Formula & Space group & Method & Hole effective mass (harmonic mean over directions) [m₀] & G$_{VRH}$ [GPa] & E$_{VRH}$ [GPa] & Elastic tensor component C$_{11}$ [GPa] & Elastic tensor component C$_{12}$ [GPa] \\
\hline
LiZrIrSn & F-43m & r2SCAN meta-GGA & 0.640 & 78.29 & 199.9 & 218.7 & 114.2 \\